Calculated properties

RPA@PBEsol predicts that TiVIn in I4mm, #107 (remark: doubtful: it includes the strain energy of another functional's geometry) has a mixing enthalpy with respect to I4/mmm V<sub>2</sub>In and I4/mmm Ti<sub>2</sub>In of 40.25 meV/atom.